Simulation summary

1. ZrMnCoP2 in #119: r²SCAN unsigned quadrupole coupling constant (QCC) of Mn 2.82 MHz, highest ν_NQR(Mn) 0.846 MHz, EFG tensor eigenvalue Vzz for Co 0.58 ×10²¹ V/m², asymmetry parameter η of the Co EFG tensor 0.00, unsigned quadrupole coupling constant (QCC) of Co 5.92 MHz, highest ν_NQR(Co) 1.27 MHz